Calculated properties

[LAK on r²SCAN geometries] amorphous InGaZnO4 of low density (5.53 g/cm³), O atom (bonded to 1 In and 2 Ga; 3.61 Å from the defect) at interstitial H (charge -1; as a hydroxyl; nearest metals Ga at 2.4 Å, In at 2.8 Å, In at 2.8 Å, Ga at 2.9 Å and Zn at 2.9 Å) (remark: such values missed their lab check; a learned potential made the glass; it may ionize in a larger cell; metals trap two of the electrons, and in HSE06 such forms are almost never as stable as charge +1; includes a lasting rearrangement of the glass; the sign means little, as η is near 1): C_Q(¹⁷O) = -4.80 MHz